Computed values

* cubic Mo₃Zn (Pm-3n): DFT-PBEsol V/N 14.7 Å³/atom
* tetragonal AgInGa₄S₄Se₄ (P-42m): DFT (LDA) V/N 22.6 Å³/atom
* orthorhombic PdCuZn₂ (Pmmn): AM05 V/N 12.9 Å³/atom
* monoclinic MgRuGe₂O₆ (C2/m): HSE03 V/N 11.0 Å³/atom
* tetragonal Ti₂CuHg (P4/mmm): DFT-PBEsol V/N 15.7 Å³/atom
* orthorhombic Nb₃W₅ (Pmm2): PET-OMAD-S (machine-learned potential) V/N 16.6 Å³/atom
* cubic ScIrFeGa (F-43m): hybrid DFT (HSE06) V/N 15.2 Å³/atom
* TiW2Nb3C3 (R3): r2SCAN+SOC V/N 13.3 Å³/atom
* rhombohedral Ca₂Au₃Si (R-3m): DFT-PBEsol V/N 19.6 Å³/atom
* rhombohedral MgCd₄S₂Se₃ (R3m): PET-OMat-S (machine-learned potential) V/N 27.7 Å³/atom
* tetragonal Al₃PSb₂ (I-4m2), ε_biax = -0.5% in the (110) plane: DFT (r2SCAN) V/N 26.1 Å³/atom
* rhombohedral GaSiP (R3m): DFT (r2SCAN) V/N 20.2 Å³/atom
* rhombohedral GaAlPAs (R3m), -3% uniaxial strain parallel to [0001]: PET-MAD-S 1.6+D3(BJ) (machine-learned potential) V/N 20.9 Å³/atom
* monoclinic SrGeNb₂O₈ (C2/m): DFT (r2SCAN) V/N 15.0 Å³/atom
* Ca6MgCd3Ga2 (I4mm): hybrid DFT (HSE06) V/N 27.8 Å³/atom
* CuZn3Te4 (P-43m): DFT (LDA) V/N 26.4 Å³/atom